Calculated properties

* thallium tin sulfide (Tl<sub>4</sub>SnS<sub>4</sub>) [#215]: LDA average electron effective mass 0.36 m0
* ordered Cd<sub>0.75</sub>Zn<sub>0.25</sub>S<sub>0.5</sub>Se<sub>0.5</sub> [#160], -3% biaxial strain in the (11-20) plane: PET-OMat-S (machine-learned potential) average volume per atom 25.6 A^3/atom
* ordered NbAs<sub>0.5</sub>P<sub>0.5</sub> [#44]: LAK (remark: doubtful) electronic density of states near the Fermi level (within about 0.2 eV) 0.147 states/eV per atom
* orthorhombic MoTi4CN4 [Imm2]: PBE formation energy per atom -1.26 eV/atom